DFT results

1. Pb2HgCl6 (space group P-62m): r2SCAN+rVV10 volume 24 Å³/atom
2. barium bismuth telluride Ba$_{4}$Bi$_{2}$Te (space group I4/mmm): DFT (r2SCAN) net moment 0.0 μB/atom